DFT results

As measured, unstrained Co2Nb (MgCu2 type, Fd-3m) has a band gap of 0 eV (a metal, no gap).
Q: What does HISS give for Co₂Nb (P6₃/mmc) (uniaxially strained by -1% along [0001])?
A: The calculated bandgap is 0.00 eV.

As measured, Bi2S3 (Pnma) has a band gap of 1.3 eV (direct).
Task: estimate the HSE result for Bi₂S₃ (P2₁/m).
Answer: calculated bandgap 1.77 eV

Q: What does HSE give for MoNb₄TaC₃ (Cm)?
A: The calculated bandgap is 0.00 eV.

Task: estimate the HSE result for AuNaC₂ (P4/mmm) (biaxial ε∥ = -1%, (001) plane).
Answer: calculated bandgap 1.90 eV

Q: What does r2SCAN+SOC give for Ga3AlPAs3 (Pmm2) (on the lattice of Ga3AlPSb3) (remark: doubtful: the gap is so narrow that the bands may be crossed or inverted)?
A: The calculated bandgap is 0.12 eV.

Task: estimate the HISS result for NbCo2B4 (Immm).
Answer: calculated bandgap 0.00 eV

Q: What does M06-SX give for Ga₄SrGe₃ (P4/mmm)?
A: The calculated bandgap is 0.00 eV.

Measurements on BiY2O2 (I4/mmm) at ambient pressure find a band gap of 0 eV (a metal, no gap).
Q: What does HSE give for BiY₂O₂ (I4/mmm) (at p = 5 GPa)?
A: The calculated bandgap is 0.00 eV.

Task: estimate the evGW0@r2SCAN result for a sheet of Sn2SeTe.
Answer: calculated bandgap 1.71 eV

When unstrained VO2 (monoclinic) is measured, the band gap is 0.6 eV (semiconducting phase, approximate value).
Q: What does GGA-PBEsol give for VO2 (I41/a) (on the lattice of NbO2)?
A: The calculated bandgap is 0.00 eV.

Q: What does HISS give for Y4PdAu2Zn (R-3m) (+2% uniaxial strain along [11-20], other dimensions held)?
A: The calculated bandgap is 0.00 eV.

Task: estimate the HSE result for Ga₄InAlCu₂La₂ (Pmm2) (biaxial ε∥ = +0.75%, (100) plane).
Answer: calculated bandgap 0.00 eV